First-principles data

formula	symmetry	theory	result
YAgSSe	Cmm2, #35	PET-OMat-S (machine-learned potential)	G_VRH 28.69 GPa; E_Hill 73.83 GPa; Poisson's ratio (Hill) 0.287; aggregate compressional wave velocity VP 4.188 km s⁻¹; aggregate shear-wave velocity VS 2.290 km s⁻¹; θD^el 265.9 K
NbAl3	Pm-3m	PET-OMAD-S (machine-learned potential)	G_VRH 42.19 GPa; E_Hill 112.5 GPa; single-crystal elastic constant C11 134.9 GPa; single-crystal elastic constant C12 100.4 GPa; single-crystal elastic constant C44 75.61 GPa; Poisson's ratio (Hill) 0.333
SnSi₂Ge₃	Cm, #8	PET-OMAD-S (machine-learned potential)	G_VRH 35.03 GPa; E_Hill 89.14 GPa; Poisson's ratio (Hill) 0.273; Vickers hardness (empirical model) 5.289 GPa; aggregate compressional wave velocity VP 4.912 km s⁻¹; aggregate shear-wave velocity VS 2.747 km s⁻¹
BaMg₂P₂	I4/mmm, #139	PET-OMAD-S (machine-learned potential)	G_VRH 28.15 GPa; E_Hill 70.03 GPa; single-crystal elastic constant C11 121.2 GPa; single-crystal elastic constant C12 7.78 GPa; single-crystal elastic constant C13 15.91 GPa; single-crystal elastic constant C33 90.80 GPa
TaTiNb₄Si₄	P4/m, #83	PET-OMat-S (machine-learned potential)	G_VRH 111.1 GPa; E_Hill 277.8 GPa; maximum phonon frequency at Γ (simulation cell) 458.0 cm-1; TiNb₂Si₂–TaNb₂Si₂ mixing energy (P4/mbm endmembers as reference) -2.588 meV per atom; Poisson's ratio (Hill) 0.250; aggregate compressional wave velocity VP 6.686 km s⁻¹
LaScO₃	P2₁/m, #11	PET-OMat-S (machine-learned potential)	G_VRH 42.61 GPa; E_Hill 110.0 GPa; Poisson's ratio (Hill) 0.291; aggregate compressional wave velocity VP 5.526 km s⁻¹; aggregate shear-wave velocity VS 2.999 km s⁻¹; θD^el 393.2 K
Pt₄InSn₇	P-43m, #215	DFT-PBEsol	G_VRH 35.03 GPa; E_Hill 94.89 GPa; maximum phonon frequency at Γ (simulation cell) 179.0 cm-1; Poisson's ratio (Hill) 0.354; aggregate compressional wave velocity VP 3.796 km s⁻¹; aggregate shear-wave velocity VS 1.804 km s⁻¹
Mg₆HfO₈	Fm-3m, #225	PET-OMat-S (machine-learned potential)	G_VRH 85.32 GPa; E_Hill 208.8 GPa; single-crystal elastic constant C11 204.9 GPa; single-crystal elastic constant C12 86.25 GPa; single-crystal elastic constant C44 108.8 GPa; Poisson's ratio (Hill) 0.223